Simulation summary

PBEsol run on CrIr in P4/mmm finished: atomic volume = 12.7 A^3/atom
HSE06 run on Y8SnSb3Te4 in R-3m, neutral Sb vacancy, 32-atom cell finished: density of states within about 0.4 eV of the Fermi energy = 0.349 states/eV per atom
MACE-MPA-0 (machine-learned potential) run on Ca₂CuFeO₃Se in P4/nmm, No. 129 finished: atomic volume = 14.7 A^3/atom
HSE06 run on Ba₂RuO₂Se₂(010) in C2/m, No. 12, 10.0 Å film finished: net spin moment = 0.29 Bohr magnetons per atom